a free-standing (211) film of 5 cation layers cut from antipolar orthorhombic (Pbca) Hf0.5Zr0.5O2, indexed on a 10.0 × 5.2 × 5.1 Å cell, Hf and Zr in alternate planes, at -1.5% biaxial strain, bare | r²SCAN+rVV10 (remark: not checked against measurements) | surface formation energy (mean of both faces, relative to the equally strained crystal) 1.48 J/m^2 | energy with respect to strain-free monoclinic bulk (P21/c) 447.9 meV per cation | total energy of the uncleaved crystal at matching strain relative to that of undeformed monoclinic bulk (space group P21/c) 42.4 meV per cation | absolute difference in E_vac between the top and bottom surfaces 0.06 eV